Computed values

tetradymite (Bi2Te2S) (space group R-3m), Bi and Te on each other's sites, charge: 0 by r2SCAN+rVV10 -> E<sub>f</sub> (close antisite pair) 1.50 eV
L12-ordered Au<sub>3</sub>Cu, Au/Cu site exchange, charge: 0 by DFT (r2SCAN) -> E<sub>f</sub> (close antisite pair) 0.15 eV
V<sub>5</sub>Si (space group Cmmm, no. 65), Si/V site exchange, charge: 0 by DFT (r2SCAN) -> E<sub>f</sub> (close antisite pair) 0.11 eV
Sn<sub>3</sub>GaPt<sub>4</sub>Y<sub>2</sub> (space group P-4m2, no. 115), Ga/Sn site exchange, charge: 0 by DFT (r2SCAN) -> E<sub>f</sub> (close antisite pair) -0.39 eV
Mg<sub>4</sub>P<sub>6</sub>N<sub>12</sub>S (space group I-43m, no. 217), N/S site exchange, charge: 0 by DFT (r2SCAN) -> E<sub>f</sub> (close antisite pair) 5.15 eV
ZnMgO<sub>2</sub> (space group Pmc2<sub>1</sub>, no. 26), Mg/Zn site exchange, charge: 0 by DFT (r2SCAN) -> E<sub>f</sub> (close antisite pair) 0.02 eV
olivine-type lithium tetrabromozincate, Li/Zn site exchange, charge: 0 by DFT (r2SCAN) -> E<sub>f</sub> (close antisite pair) 0.60 eV
CaSr<sub>2</sub>P<sub>4</sub> (space group Fdd2, no. 43), Ca/Sr site exchange, charge: 0 by r2SCAN+rVV10 -> E<sub>f</sub> (close antisite pair) 0.06 eV
Ca<sub>5</sub>Ge<sub>4</sub> (space group C2/m, no. 12), Ca/Ge site exchange, charge: 0 by DFT (r2SCAN) -> E<sub>f</sub> (close antisite pair) 2.98 eV
Rb<sub>2</sub>CsSiF<sub>7</sub> (space group P4/mbm, no. 127), Cs/Rb site exchange, charge: 0 by DFT (r2SCAN) -> E<sub>f</sub> (close antisite pair) 0.14 eV
Pd<sub>6</sub>Pr<sub>3</sub>Sb<sub>5</sub> (space group Pmmn, no. 59), Pd/Sb site exchange, charge: 0 by DFT (r2SCAN) -> E<sub>f</sub> (close antisite pair) 1.71 eV
indium sulphide (space group R-3c, no. 167), In/S site exchange, charge: 0 by DFT (r2SCAN) (remark: ends as another defect, in which an exchanged atom lies far from the site that it was given) -> E<sub>f</sub> (close antisite pair) 3.58 eV
Mn2VF6 (space group P42/mnm), Mn and V on each other's sites, charge: 0 by r2SCAN+U -> E<sub>f</sub> (close antisite pair) -0.01 eV
Y3Ir2Ge3 (space group Cmcm), Ge and Ir on each other's sites, charge: 0 by DFT (r2SCAN) -> E<sub>f</sub> (close antisite pair) 1.46 eV
InScO<sub>3</sub> (space group R-3, no. 148), In/Sc site exchange, charge: 0 by DFT (r2SCAN) -> E<sub>f</sub> (close antisite pair) 0.14 eV
zinc blende ZnS, S/Zn site exchange, charge: 0 by DFT (r2SCAN) -> E<sub>f</sub> (close antisite pair) 7.51 eV
Cu<sub>3</sub>SrBa<sub>2</sub>F<sub>14</sub> (space group C2/c, no. 15), Ba/Sr site exchange, charge: 0 by DFT (r2SCAN) -> E<sub>f</sub> (close antisite pair) 0.80 eV
MoW (space group Fd-3m, no. 227), Mo/W site exchange, charge: 0 by DFT (r2SCAN) -> E<sub>f</sub> (close antisite pair) 0.00 eV
double perovskite barium lutetium tantalate, Lu/Ta site exchange, charge: 0 by DFT (r2SCAN) -> E<sub>f</sub> (close antisite pair) 1.61 eV
GaY<sub>3</sub>O<sub>6</sub> (space group Cmc2<sub>1</sub>, no. 36), Ga/Y site exchange, charge: 0 by DFT (r2SCAN) -> E<sub>f</sub> (close antisite pair) 2.52 eV
cubic PtBaAs, As/Pt site exchange, charge: 0 by r2SCAN+rVV10 -> E<sub>f</sub> (close antisite pair) 1.89 eV
Pt<sub>3</sub>NiSi<sub>4</sub> (space group P2<sub>1</sub>/m, no. 11), Ni/Pt site exchange, charge: 0 by DFT (r2SCAN) -> E<sub>f</sub> (close antisite pair) -0.07 eV
Al<sub>2</sub>LaGe<sub>2</sub> (space group P-3m1, no. 164), Al/Ge site exchange, charge: 0 by DFT (r2SCAN) -> E<sub>f</sub> (close antisite pair) 1.68 eV
Heusler GaTiNi<sub>2</sub> (space group Fm-3m, no. 225), Ga/Ni site exchange, charge: 0 by DFT (r2SCAN) -> E<sub>f</sub> (close antisite pair) 1.61 eV